Calculated properties

r2SCAN meta-GGA run on (0001) twin boundary in WC-type TaN, pulled along its normal at 0 K with the lateral lattice held, 16-site bicrystal 2.9 Å across at its narrowest with boundaries 11 Å apart, 520 eV cutoff finished: σ̄_lat at peak normal stress, tension positive = 10.3 GPa, boundary shear stress at the highest normal stress = 0.0 GPa
r2SCAN meta-GGA run on fcc Cu Σ9 (221)/[1-10] symmetric tilt GB with Bi substituted for Cu, one Bi atom per 0.39 nm² of boundary, pulled along its normal at 0 K with the lateral lattice held, 80-site bicrystal 5.1 Å across at its narrowest with boundaries 12 Å apart (remark: less sure, as a step didn't converge; a rearranged structure's, as it gave way in part first, so it may depend much on the loading steps) finished: σ̄_lat at peak normal stress, tension positive = 5.7 GPa, boundary shear stress at the highest normal stress = 0.1 GPa